Computed values

r2SCAN+rVV10 run on monoclinic Ba2InBiAs [P2_1/m, #11] finished: DOS at the Fermi level = 0.44 per eV per atom
r2SCAN run on Pr2Ti2O7 [P21] finished: hole effective mass at 11° from the normal to the ab plane = 2.7 m_e, hole mass 11° off the a-axis = 3.4 m_e, mh* (∥ b) = 6.5 m_e
r2SCAN run on orthorhombic Nb3W2B6 [Cmmm, #65] finished: number of electrons in occupied 4d states per Nb atom = 4.1, occupied Nb 4d band centre relative to EF = -3.97 eV, number of electrons in occupied 5d states per W atom = 4.9, occupied W 5d band centre relative to EF = -3.94 eV, number of electrons in occupied 2p states per B atom = 2.5, occupied B 2p band centre relative to EF = -5.57 eV
r2SCAN+rVV10 run on tetragonal Sr2IrSbN [P4/mmm, #123] finished: stiffness coefficient c11 = 91.9 GPa, stiffness coefficient c12 = 26.1 GPa, stiffness coefficient c13 = 40.2 GPa, stiffness coefficient c33 = 375 GPa, stiffness coefficient c44 = 22.0 GPa, stiffness coefficient c66 = 10.2 GPa
r2SCAN run on Sc3Rh2Al9 [Immm] finished: average interband ε₂ between 800 and 2500 nm = 36
HSE06 run on trigonal LiGaZrCl6 [P-31c, #163] finished: calculated bandgap = 2.96 eV
r2SCAN+U run on monoclinic FeB4O7 [P2_1/m, #11] finished: ratio of bulk modulus to shear modulus = 1.89, longitudinal wave speed cL = 10.2 km s⁻¹, transverse sound velocity = 5.66 km s⁻¹, mean sound velocity vm = 6.30 km s⁻¹, θD = 950 K, minimum phonon thermal conductivity = 3.1 W/mK
r2SCAN run on FeCoIr2Be2Si2 [P-4m2] finished: ε′(633 nm) = 4.5, imaginary permittivity ε″ at 633 nm = 16